Computed values

Formula; Case; Functional; Remark; Result
the reaction CH2CCHCC* → CH2CCH* + C2* on Al/Cu-terminated η2-CuAl(001) (axes b < c < a); -; RPBE//rev-vdW-DF2; not checked against measurements; Δ_rE for separately adsorbed species 0.87 eV
(110)-oriented InAs with a clean surface; "etch step *AsH2 + *AsH → *As + AsH3(g) (AsH3 forming from AsH2 and a neighbouring AsH; once the site has reacted with 3 HBr), 1.57 nm² supercell"; r2SCAN+rVV10; "not checked against measurements; other bonds change too; the initial surface may have a lower form"; energy change of the step to separated products, at the best site found 0.41 eV
the reaction CH3C(C)C(CH)CH3* → CH3C(C)C(C)CH3* + H* on Al/Ru-terminated RuAl(110); -; r2SCAN+rVV10//rev-vdW-DF2; "not checked against measurements; the slab's lower magnetic state isn't used"; Δ_rE for separately adsorbed species -0.46 eV
reaction Hf(NH3)Cp2Cl2* → Hf(HCl)(NH2)Cp2Cl* on Hf/N-terminated HfN(100); -; r2SCAN+rVV10//rev-vdW-DF2; "this method puts whole depositions too far uphill; an adsorbate's ring lies on the surface, and has nearly left its metal"; Δ_rE for separately adsorbed species -0.28 eV
dissociation of adsorbed SiH₃Cl into adsorbed SiH₃ and adsorbed Cl on the Si-terminated (011) surface of PtSi (b < a < c setting) precovered with 5.1 F per nm²; supercell area of 1.58 nm²; rev-vdW-DF2; "not checked against measurements; the surface itself rearranges; the layer rearranges into a higher form than its reference, and a lower one may exist"; Δ_rE for separately adsorbed species 0.15 eV
bare W(110); "reaction F* + H* → HF (ligand's removal by adsorbed hydrogen; following HF → F* + H*), 1.13 nm² cell"; r2SCAN+rVV10; not checked against measurements; "overall reaction energy, products separated 2.19 eV; reaction energy to the adsorbed products, before desorption 1.77 eV; desorption energy of the gaseous product 0.41 eV"
reaction Co(acac)3* + H* → Co(acac)2* + Hacac* on Al/Co-terminated CoAl(110); Hacac: acetylacetone (enol), acac: acetylacetonate; RPBE//rev-vdW-DF2; "this method puts whole depositions too far uphill; the program warned about an electronic state"; Δ_rE for separately adsorbed species -0.26 eV
reaction Ti(CH2)(CH3)Cp2* → Ti(CH3)Cp2* + CH2* on Si-terminated C49-TiSi2(021) (axes a < c < b); -; optB88-vdW//rev-vdW-DF2; this method puts whole depositions too far uphill; Δ_rE for separately adsorbed species 0.33 eV
reaction Zr(MeCp)* + H* → Zr* + MeCpH* on Si-terminated ZrSi2(021) (axes c < a < b); MeCpH: 1-methylcyclopentadiene; RPBE//rev-vdW-DF2; this method puts whole depositions too far uphill; Δ_rE for separately adsorbed species 2.39 eV
bridged organosilica glass (SiCOH) with 25% CH₂ and 75% O bridges (simulated as Si₃₂C₁₆O₄₈H₃₂); reaction Si-C + CH3OH → Si-OCH3 + H-C of one molecule with one Si-C bond, one bond chosen for a low TS, 1.86 Å long, coordination 3 O + 1 C at the attacked Si and 2 H + 2 Si at the leaving C, angles to the bond at that C 108°, 111°, 114°; rev-vdW-DF2 on r2SCAN+rVV10 geometries; "the same calculation in r2SCAN+rVV10 missed its lab check on reaction energies; the glass is a bond-switching model"; reaction energy relative to the gas-phase molecule and the pristine glass (negative = exothermic) -0.78 eV
glassy CaMgSi₂O₆; reaction Mg-O + HF → Mg-F + H-O of one molecule with one Mg-O bond, lowest of all such bonds tested; rev-vdW-DF2 on r2SCAN+rVV10 geometries; "the same calculation in r2SCAN+rVV10 missed its lab check on reaction energies; a learned potential made the glass; the search is unsure in glasses with a metal; the attacked bond doesn't fully break"; reaction energy relative to the gas-phase molecule and the pristine glass (negative = exothermic) -1.57 eV
Si₂H₆* decomposition to SiH₃SiH₂* and H* on the (211) face of rhodium carrying 1.7 acetylacetonate groups per square nanometer; 1.78 nm² cell, acac: acetylacetonate; optB88-vdW//rev-vdW-DF2; "not checked against measurements; it may split as it lands"; Δ_rE for separately adsorbed species -1.79 eV